* InGaZnO4 (P2/m), vacancy of O next to a vacancy of Zn, with its cations ordered, on the O site with 2 Ga + 2 Zn neighbours at a mean 1.99 Å, net spin 0 μB at charge +2 and 1 μB at charge +1, in a metastable form at charge +1: r2SCAN (remark: one charge is never the lowest (negative U); one charge would lose its carrier to a band; such values missed their lab check) reorganization energy in charge state +2, from the optimized geometry of charge state +1 1.19 eV, electron–phonon coupling strength (Huang–Rhys factor) in charge state +2, from the geometry of charge state +1 47, ħω_eff, charge state q = +2, along the +2/+1 configuration coordinate 22 meV, ħω_eff, charge state q = +1, along the +2/+1 configuration coordinate 18 meV, photoluminescence linewidth at 0 K for recombination of a valence-band hole with the defect in charge state +1 0.48 eV